Simulation summary

CaCu2O4 in No. 88 | DFT (r2SCAN) | modulus of rigidity 60 GPa | modulus of elasticity in tension 156 GPa
Ba10Sb4O3 in I4/mmm | DFT (r2SCAN) | modulus of rigidity 21 GPa | modulus of elasticity in tension 54 GPa
Mg2Cd3Se5 in Cmc21 | DFT (r2SCAN) | modulus of rigidity 16 GPa | modulus of elasticity in tension 43 GPa
SrP2 in No. 14 | r2SCAN+rVV10 | modulus of rigidity 28 GPa | modulus of elasticity in tension 71 GPa
Fe2VSi in No. 225 | DFT (r2SCAN) | modulus of rigidity 131 GPa | modulus of elasticity in tension 325 GPa
HgBeSi2N4 in No. 82 | DFT (r2SCAN) | modulus of rigidity 116 GPa | modulus of elasticity in tension 291 GPa
Y3ScO6 in R-3 | DFT (r2SCAN) | modulus of rigidity 68 GPa | modulus of elasticity in tension 179 GPa
Cu2CdSnTeSe3 in No. 8 | DFT (r2SCAN) | modulus of rigidity 21 GPa | modulus of elasticity in tension 57 GPa
Th3PN3 in No. 160 | DFT (r2SCAN) | modulus of rigidity 58 GPa | modulus of elasticity in tension 152 GPa
CaFeOSe in No. 62 | DFT (r2SCAN) | modulus of rigidity 31 GPa | modulus of elasticity in tension 80 GPa
TlAc3O6 in No. 36 | DFT (r2SCAN) | modulus of rigidity 39 GPa | modulus of elasticity in tension 104 GPa
MgB9N in No. 166 | DFT (r2SCAN) | modulus of rigidity 179 GPa | modulus of elasticity in tension 421 GPa
Cd3Ta6O11 in No. 164 | r2SCAN+rVV10 | modulus of rigidity 69 GPa | modulus of elasticity in tension 184 GPa
ZrCo4Al in No. 216, no spin | DFT (r2SCAN) | modulus of rigidity 87.4 GPa | modulus of elasticity in tension 231 GPa
SrLaIr in No. 11 | DFT (r2SCAN) | modulus of rigidity 13 GPa | modulus of elasticity in tension 35 GPa
TlLaTiO4 in No. 129 | r2SCAN+rVV10 | modulus of rigidity 24 GPa | modulus of elasticity in tension 66 GPa
CaPd2P2 in No. 139 | DFT (r2SCAN) | modulus of rigidity 51 GPa | modulus of elasticity in tension 135 GPa
K2NaGaAs2 in Ibam | r2SCAN+rVV10 | modulus of rigidity 16 GPa | modulus of elasticity in tension 39 GPa
Na2C2O4 in No. 14 | r2SCAN+rVV10 | modulus of rigidity 20 GPa | modulus of elasticity in tension 53 GPa
LiBa4Ag3 in No. 25 | r2SCAN+rVV10 | modulus of rigidity 9 GPa | modulus of elasticity in tension 24 GPa
Ca3PbSe4 in Pm-3m | r2SCAN+rVV10 | modulus of rigidity 34 GPa | modulus of elasticity in tension 83 GPa
TiV2C2 in No. 166 | DFT (r2SCAN) | modulus of rigidity 140 GPa | modulus of elasticity in tension 351 GPa
HfZr3O in Pm-3m | DFT-PBEsol | modulus of rigidity 72 GPa | modulus of elasticity in tension 184 GPa
Zn3InAlSe6 in No. 146 | r2SCAN+rVV10 | modulus of rigidity 24 GPa | modulus of elasticity in tension 62 GPa
Na2Zn3Al in R-3m | DFT (r2SCAN) | modulus of rigidity 28 GPa | modulus of elasticity in tension 69 GPa
YBiSn2O7 in No. 74 | r2SCAN+rVV10 | modulus of rigidity 92 GPa | modulus of elasticity in tension 236 GPa
Co3O2(BO3) in No. 55 | r2SCAN+U | modulus of rigidity 77 GPa | modulus of elasticity in tension 204 GPa
Ba2Ag3In2 in Cmcm | DFT (r2SCAN) | modulus of rigidity 16 GPa | modulus of elasticity in tension 43 GPa
CrGeO4 in No. 109 | r2SCAN+U | modulus of rigidity 137 GPa | modulus of elasticity in tension 348 GPa
BaBiO3 in Pm-3m | DFT-PBEsol | modulus of rigidity 62 GPa | modulus of elasticity in tension 158 GPa
HfTe5 in No. 63 | r2SCAN+rVV10 | modulus of rigidity 13 GPa | modulus of elasticity in tension 33 GPa
Mn2Fe5Al in No. 139 | DFT (r2SCAN) | modulus of rigidity 59 GPa | modulus of elasticity in tension 155 GPa